[r2SCAN+D3(BJ)] C6H18N8O6S2 [P-1, triclinic], biaxial ε∥ = -3.6%, (001) plane: E(ε) − E(0) = 2.872 meV atom⁻¹, half-trace of the in-plane stress tensor (compression negative) = -1.515 GPa
[PET-OMAD-S (machine-learned potential)] NaAgZnSnS4 [I-4], +3% biaxial strain in the (100) plane: E(ε) − E(0) = 4.985 meV atom⁻¹, half-trace of the in-plane stress tensor (compression negative) = 1.114 GPa
[rVV10] C11H17NO3 [P1, triclinic], +1.5% axial strain in the [001] direction: E(ε) − E(0) = 0.014 meV atom⁻¹, uniaxial normal stress (compression negative) = 0.208 GPa
[r2SCAN meta-GGA] Al1 Ga1 In1 Sb3 [Cm, monoclinic], +3% axial strain in the [001] direction: E(ε) − E(0) = 4.836 meV atom⁻¹, uniaxial normal stress (compression negative) = 1.708 GPa
[GFN1-xTB (tight binding)] Ta1 W7 [P4/mmm, tetragonal], biaxial ε∥ = +2%, (100) plane: E(ε) − E(0) = 22.91 meV atom⁻¹, half-trace of the in-plane stress tensor (compression negative) = 10.20 GPa
[MACE-MPA-0 (machine-learned potential)] Co2 Sn3 Y3 [C2/m, monoclinic], biaxial ε∥ = -2.25%, (001) plane: E(ε) − E(0) = 10.83 meV atom⁻¹, half-trace of the in-plane stress tensor (compression negative) = -3.473 GPa
[SevenNet-l3i5+D3(BJ) (machine-learned potential)] As3 B4 Ga1 P1 Sb1 [P1, triclinic], biaxial ε∥ = +2%, (100) plane: E(ε) − E(0) = 8.071 meV atom⁻¹, half-trace of the in-plane stress tensor (compression negative) = 4.188 GPa
[rev-vdW-DF2] Ge2 Sb2 Se5 [P-3m1, trigonal], -1% axial strain in the [1-100] direction: E(ε) − E(0) = 0.515 meV atom⁻¹, uniaxial normal stress (compression negative) = -0.531 GPa
[DFT (PBEsol)] Ba3SrTaNbO9 [P3m1], +3% biaxial strain in the (0001) plane (remark: doubtful: two programs disagree under PBEsol): E(ε) − E(0) = 14.28 meV atom⁻¹
[r2SCAN meta-GGA] stannite Cu2ZnGeTe4, [001]–[100] shear strain: +1.12%: E(ε) − E(0) = 0.383 meV atom⁻¹, τ_shear = 0.396 GPa
[r2SCAN meta-GGA] La3 Lu2 O9 Y1 [P3m1, trigonal], -3% (10-10) biaxial strain, out-of-plane dimension fixed: E(ε) − E(0) = 27.25 meV atom⁻¹, half-trace of the in-plane stress tensor (compression negative) = -10.00 GPa
[Stillinger-Weber (force field)] Cd6 S2 Se3 Te1 [Cm, monoclinic], +1.6% (001) biaxial strain, out-of-plane dimension fixed: E(ε) − E(0) = 5.410 meV atom⁻¹, half-trace of the in-plane stress tensor (compression negative) = 1.908 GPa
[r2SCAN meta-GGA] La2 O6 Sc1 Y1 [P-6m2, hexagonal], -1% axial strain in the [0001] direction: E(ε) − E(0) = 2.083 meV atom⁻¹, uniaxial normal stress (compression negative) = -3.229 GPa
[MEAM (force field)] SiC [P-4m2], +1% biaxial strain in the (001) plane: E(ε) − E(0) = 3.236 meV atom⁻¹, half-trace of the in-plane stress tensor (compression negative) = 4.892 GPa
[DFT (PBEsol)] Zn6S3Se2Te [R3m], +4.5% shear strain between [0001] and [1-100]: E(ε) − E(0) = 3.395 meV atom⁻¹, τ_shear = 1.103 GPa
[HSE06 hybrid DFT] Mo15 Se19 Sn2 [R-3c, rhombohedral], -3% (0001) biaxial strain, out-of-plane dimension fixed: E(ε) − E(0) = 14.25 meV atom⁻¹, half-trace of the in-plane stress tensor (compression negative) = -3.755 GPa